DFT results

[r²SCAN with a full core hole] amorphous InGaZnO4, O atom (of a hydroxyl; neighbours Ga at 1.89 Å (which has 4 O), Zn at 2.01 Å (5 O); H at 0.971 Å; 0.97 Å from the defect) at interstitial H (charge +1; as a hydroxyl; nearest metals Zn at 2.2 Å, Ga at 2.4 Å, In at 2.7 Å, Ga at 2.8 Å and In at 2.9 Å), 1 eV broadening, energy scale calibrated to ZnO's measured peak (remark: not checked against measurements; a learned potential made the glass): maximum cross-section σ_max of the 1st of 3 O K-edge absorption peaks = 1.32 Mb, X-ray absorption cross-section σ at the 2nd of 3 O K-edge peaks = 0.95 Mb, oxygen K-edge X-ray absorption cross section at peak 3 of 3 = 0.42 Mb